Calculated properties

## polar orthorhombic (Pca21) ZrO2 with Ce on 12.5% of the cation sites, (111) film at +2% biaxial strain, one quasi-random Zr28Ce4O64 cell
GGA-PBEsol results
remark: not checked against measurements
mean static permittivity (at fixed strain): 32.8
static permittivity normal to the film (at fixed strain): 31.2
mean optical permittivity: 5.82
static permittivity along the long axis a (at fixed strain): 26.0
static permittivity along b (at fixed strain): 34.7
static permittivity along the polar axis c (at fixed strain): 37.6

## polar orthorhombic (Pca21) HfO2 with Al on 6.25% of the cation sites, Si on 3.12% of the cation sites and compensating vacancies on 1.56% of the O sites, stress-free, one quasi-random Hf29Al2SiO63 cell
r2SCAN meta-GGA results
mean static permittivity (at fixed strain): 26.4
static permittivity along the long axis a (at fixed strain): 19.0
static permittivity along b (at fixed strain): 26.6
static permittivity along the polar axis c (at fixed strain): 33.5